First-principles data

IrIn₂ (I4/mcm) by N12 => enthalpy of formation -0.2 eV/atom
Mg₃Cu₂ZnSi₂ (P3m1) by GGA-PBEsol => enthalpy of formation 0.0 eV/atom
LaPdAs (F4̄3m) by HSE => enthalpy of formation -1.3 eV/atom
stannite Cu₂ZnGeTe₄ by BEEF-vdW => enthalpy of formation -0.2 eV/atom